According to r²SCAN+U+rVV10, Ni(NO3)2·2H2O [P21/c, #14] has an electrons per atom (filled shells, Ni 3d) of 8.2, a band centre from the valence band top (filled shells, Ni 3d) of -2.44 eV, an electrons per atom (filled shells, N 2p) of 1.8, a band centre from the valence band top (filled shells, N 2p) of -8.12 eV, an electrons per atom (filled shells, H 1s) of 0.4 and a band centre from the valence band top (filled shells, H 1s) of -7.22 eV.
According to r²SCAN+rVV10, ordered Cs1.5Na0.5AgBi [Pm, #6] has a formation energy of -0.37 eV per atom.